We ran r2SCAN+D3(BJ) on Ga6Al2TeSe7 (space group P3m1, trigonal) ((10-10) plane strained biaxially by +0.5%) and found that its unit-cell parameter c is 32.64 angstrom, its ρ is 4.694 g/cm³, its average nearest-neighbor distance ⟨dNN⟩ is 2.462 angstrom, its minimum first-shell distance around Al is 2.450 angstrom, its longest Al–X distance (X = first-shell neighbor) is 2.484 angstrom and its (10-10) out-of-plane strain is -0.179 %. When Ru4Ir (space group I4/mmm) is calculated with DFT (PBE), the volume is 13.9 Å^3/atom. We ran DFT-LDA on RuCoAl (space group Cmcm, orthorhombic) and found that its net magnetic moment μ is 0.57 μB per atom. We ran DFT (PBEsol) on RuWO5 (space group Amm2) and found that its a-axis length is 3.727 angstrom, its b is 3.904 angstrom, its unit-cell parameter c is 12.28 angstrom, its ρ is 6.783 g/cm³, its average nearest-neighbor distance ⟨dNN⟩ is 1.877 angstrom and its minimum first-shell distance around O is 1.788 angstrom.